formula & space group & case & theory & remark & result \\
\hline
Pd4Te & P-421c & (110) surface, 7.6 Å film & HISS & doubtful: it includes the strain energy of another functional's geometry & surface energy 1.20 J/m² \\
TaPd$_3$ & Pmmn, orthorhombic & - & PET-OMat-S (machine-learned potential) & without LO-TO splitting & highest zone-center phonon frequency 219 cm⁻¹ \\